Computed values

bare α-Al2O3(0001), recoil ejection of Al from the surface, kick along the outward normal to the Al atom, which has 3 Al-O bonds to the surface and is outermost, 1.37 nm² cell at 0 K | r2SCAN molecular dynamics (remark: not checked against measurements) | estimated final outward KE of ejected Al following a recoil of 16.96 eV: 0.05 eV | estimated final outward KE of ejected Al following a recoil of 17.89 eV: 0.97 eV | estimated final outward KE of ejected Al following a recoil of 20.41 eV: 3.69 eV